DFT results

Crystal	Symmetry	Functional	Theoretical direct band gap [eV]
Co₄MgO₃₆P₁₂	P1	HSE06 hybrid DFT	0.07